{"formula": "Al_Si near the SiO₂/Al₀.₂₅Ga₀.₇₅N polar-face interfaces", "case": "interface 2, Al₀.₂₅Ga₀.₇₅N (000-1) (N face)/amorphous SiO₂, d = 1.3 Å into the SiO₂, site bonded to 1 N + 3 O atoms", "xc": "TASK", "remark": "one site in one model; shallow levels aren't counted", "charge state stable throughout the band gap of Al₀.₂₅Ga₀.₇₅N [e]": -1}